DFT results

Q: What does PBEsol ΔSCF on r²SCAN+rVV10 geometries give for a Cl atom (in ClOV; bonded to V) of the adsorbed product of the step O-H* + O-VOCl2* → (O)2VOCl* + HCl (earlier: VOCl3 binds at O-H and loses Cl as HCl) on a-SiO2 (4.1 OH/nm²) (coverage 0.69 per nm²) (remark: its lab check passed, but had no case like this; one small patch, and a learned potential made the glass; the surface is metastable, as it has a lower form; the product may have lower forms)?
A: The EB(Cl 2p3/2) (adsorbate-free surface E_vac = 0, calibrated to one experimental line) is 205.48 eV.